First-principles data

a mean-field microkinetic model on rev-vdW-DF2 (worse than guessing on published processes) predicts that the Ni(iPr-DAD)2/Al(CH<sub>3</sub>)<sub>2</sub>Cl/H<sub>2</sub> thermal ALD process for NiAl on Al/Ni-terminated NiAl(110) (doses: 10 Pa for 2 s then 100 Pa for 10 s then 100 Pa for 10 s, with 5 s purges, iPr-dad: 1,4-diisopropyl-1,4-diazabutadiene) (remark: this model missed its lab check; the model has no sink for the precursor's carbon, so any that stays limits growth; no growth of NiAl, with solid AlN favoured; that may be false, as this functional puts deposition too far uphill; not yet steady) has a net number of Al atoms deposited per unit area per cycle at 100 °C of 0.035 atoms/nm², a net number of Ni atoms deposited per unit area per cycle at 100 °C of 0.038 atoms/nm², a net number of Al atoms deposited per unit area per cycle at 200 °C of 0.00 atoms/nm² and a net number of Ni atoms deposited per unit area per cycle at 200 °C of 0.00 atoms/nm².